HSE06-D3(BJ)//r²SCAN+rVV10 predicts that the reaction I* + H* → HI(g) (recombinative desorption) at facing atoms of two dimer rows (Si-I and Ge-H) on otherwise bare Si(001)-(2×1) (2.36 nm² simulation cell) (remark: r2SCAN+rVV10 missed its lab check on barriers; a state with two lone dangling bonds may have a lower, spin-polarized form; no saddle was found) has a forward reaction barrier, Ea,fwd of 2.40 eV. RPBE//r²SCAN+rVV10 gives the ligand transfer F* + B(CH3)3 → CH3* + BF(CH3)2, which hands CH3 to the added Al atom (originally bonded to 5 F) on α-AlF3(01-12) with an added AlF3 monomer (in-plane supercell area: 1.92 nm2) (remark: r2SCAN+rVV10 missed its lab check on barriers; a higher saddle may lie on the way; the saddle covers only a later part of the step) a barrier height measured from the adsorbed state of 0.67 eV, a transition-state energy relative to the separated reactants of 0.94 eV and a largest cumulative energy rise from any state to a later one on the reaction and desorption pathway of 0.94 eV. RPBE//r²SCAN+rVV10 gives the reaction O-H* + GeBr4 → O-GeBr3* + HBr (first ligand exchange) on hydroxylated m-HfO2(-111) with 2.3 terminal and 2.3 bridging OH per nm² (computational cell spanning 1.31 nm^2) (remark: r2SCAN+rVV10 missed its lab check on barriers; other bonds change too) an activation energy from an intermediate of 0.57 eV, a transition-state energy relative to the separated reactants of 0.81 eV, a reverse activation barrier from an intermediate of 0.64 eV and an overall barrier Eb (biggest climb from any state to a downstream state, up to and including desorption) of 0.81 eV. HSE06-D3(BJ)//r²SCAN+rVV10 predicts that the reaction O-H* + Al(OMe)3 → O-Al(OMe)2* + MeOH (first ligand exchange) on α-Al2O3(0001) hydroxylated to 15.3 bridging OH/nm² (computational cell spanning 1.37 nm^2) (remark: r2SCAN+rVV10 missed its lab check on barriers) has an intrinsic activation energy (adsorbed state to transition state) of 0.37 eV, a transition-state energy relative to the separated reactants of -2.38 eV and a reverse energy barrier from the product state before desorption of 0.29 eV. RPBE//r²SCAN+rVV10 predicts that the etch step (*Si)2(*SiH)Si• + CHF3(g) → (*Si)2(*SiH)SiF + CHF2(g) (the dangling bond taking F from CHF3) on H/Si(100)-(2×1) with H-Si-Si-H dimers (lateral cell size: 1.18 nm²) (remark: r2SCAN+rVV10 missed its lab check on barriers; semilocal DFT tends to lower or remove radicals' barriers) has a barrier height ΔE‡ above the adsorbed pre-reaction complex of 1.00 eV, a transition-state energy relative to the separated reactants of 1.17 eV, a backward activation energy Ea,b (adsorbed products as reference) of 1.31 eV and a max(E_later − E_earlier) over all pairs of states on the reaction pathway, desorption included of 1.17 eV. r²SCAN+rVV10 predicts that the etch step (*Ge)SiH2F + HF(g) → *GeH + SiH2F2(g) (HF breaking the last Si-Ge back bond) on H-covered Ge(111) with one adatom bound to each topmost Ge (lateral cell size: 1.25 nm²) (remark: this method missed its lab check on barriers) has a barrier height ΔE‡ above the adsorbed pre-reaction complex of 1.32 eV, a transition-state energy relative to the separated reactants of 1.00 eV and a backward activation energy Ea,b (adsorbed products as reference) of 2.29 eV. RPBE//r²SCAN+rVV10 gives the ligand transfer F* + SiCl3(CH3) → Cl* + SiFCl2(CH3), which hands Cl to a top Zr atom (originally bonded to 6 F) on β-ZrF4 (-111) surface (in-plane supercell area: 1.80 nm2) (remark: r2SCAN+rVV10 missed its lab check on barriers) a barrier height measured from the adsorbed state of 0.81 eV, a transition-state energy relative to the separated reactants of 1.31 eV, a transition-state energy relative to the adsorbed products of 1.05 eV and a largest cumulative energy rise from any state to a later one on the reaction and desorption pathway of 1.31 eV. rev-vdW-DF2//r²SCAN+rVV10 predicts that the reaction O-Zr(OMe)3* + H2O → O-Zr(OH)(OMe)2* + MeOH (co-reactant's ligand exchange; following O-H* + Zr(OMe)4 → O-Zr(OMe)3* + MeOH; the grafted Zr is bonded to two O of the surface) on hydroxylated m-ZrO2(-111) (4.5 bridging OH nm⁻²) (computational cell spanning 1.33 nm^2) (remark: r2SCAN+rVV10 missed its lab check on barriers; a higher saddle may lie on the way; the barrier may be largely the molecule's release from another site) has an intrinsic activation energy (adsorbed state to transition state) of 0.85 eV, a transition-state energy relative to the separated reactants of -0.18 eV, a reverse energy barrier from the product state before desorption of 0.29 eV and an overall barrier Eb (biggest climb from any state to a downstream state, up to and including desorption) of 1.18 eV. HSE06-D3(BJ)//r²SCAN+rVV10 with a CCSD(T) cluster correction predicts that the reaction O-H* + POCl3 → O-POCl2* + HCl (first ligand exchange) on low-cristobalite SiO2(101) carrying 4.9 single (Q³) SiOH groups per 100 Å² (computational cell spanning 1.63 nm^2) (remark: r2SCAN+rVV10 missed its lab check on barriers) has an intrinsic activation energy (adsorbed state to transition state) of 1.74 eV, a transition-state energy relative to the separated reactants of 1.01 eV and a reverse energy barrier from the product state before desorption of 2.45 eV. HSE06-D3(BJ)//r²SCAN+rVV10 gives the etch step (*N)2SiF2 + HCl(g) → (*N)SiClF2 + *NH (HCl breaking the Si-N back bond; once the site has reacted with 1 HF) on β-phase Si3N4 (10-10) surface functionalized with NH2 at 4.5 groups/nm² and NH at 4.5 groups/nm² (lateral cell size: 1.32 nm²) (remark: r2SCAN+rVV10 missed its lab check on barriers; a higher saddle may lie on the way; a proton is already shared or passed in the adsorbed state; the saddle covers only a later part of the step) a barrier height ΔE‡ above the adsorbed pre-reaction complex of 2.45 eV. r²SCAN+rVV10 gives the reaction SiHMe3 → SiMe3* + H* (dissociative adsorption) on bare Pt(111) surface (1.07 nm² simulation cell) (remark: this method missed its lab check on barriers; no saddle was found) a barrier height with respect to the start of the path of 0.00 eV. RPBE//r²SCAN+rVV10 gives the reaction NH3(g) + CH3* → NH2* + CH4(g) (exchange with a surface group; the molecule's H atom bonds to the surface group's C atom, and the rest of the molecule stays on the surface) at a surface Ga atom on clean GaN(10-10) but for one Al atom in the closest like top site not directly bonded to the site (N-H at a neighbouring site, 1.32 nm² periodic surface cell) (remark: not checked against measurements) a ΔE‡ (from the adsorbed state) of 1.52 eV, a transition-state energy relative to the separated reactants of 0.16 eV and an energy barrier of the reverse surface reaction, from adsorbed products of 0.34 eV.